DFT results

Crystal; Space group; Functional; Remark; Energy relative to the P63/mmc structure [meV/atom]
BN; F-43m, cubic; LDA (VWN); doubtful: it includes the strain energy of another functional's geometry; -63.34